Calculations on the reaction NH2* → NH* + H* (decomposition of an adsorbed fragment; the group's H moves to a surface Ge atom that is two bonds from its site, and its N atom bonds to a surface Ge atom that is bonded to its site) at neighbouring atoms of two dimers in one row (Ge-NH2 and Ge-H) on Ge(001)-(2×1) with no spectator adsorbates around the reaction site (A = 2.56 nm² per surface cell) with r²SCAN+rVV10 (remark: a state with two lone dangling bonds may have a lower, spin-polarized form; its electronic state is in doubt) yield a H–Ge distance for the bond formed in the reaction, in the product of 1.54 Å and a N–Ge distance for the bond formed in the reaction, in the product of 1.89 Å.